Calculated properties

When ordered Ta0.5Nb0.5P [Pmm2, orthorhombic] (uniaxially strained by +1% along [100]) is calculated with PBE, the average DOS within approximately ±0.2 eV of the Fermi level is 0.185 states/eV per atom. We ran PBE on Cd2S3Zn [I-4m2, tetragonal] and found that its theoretical bandgap is 1.2 eV.